DFT results

| formula | system | functional | ⁶⁹Ga quadrupolar coupling constant C$_{Q}$ [MHz] | ∫(ρ↑ − ρ↓) dV over the atom's Voronoi cell [electrons] |
|---|---|---|---|---|
| alpha-GaN | substitutional As on the N site complexed with substitutional Mg on the Ga site, charge 0, spin 1/2, about C3v symmetry, nucleus: Ga with 4 N at 1.91 to 1.96 Å, 3.7 Å from the atom with the most spin, mean of 6 alike | PBEsol on HSE06 geometries | -11.2 | 0.000 |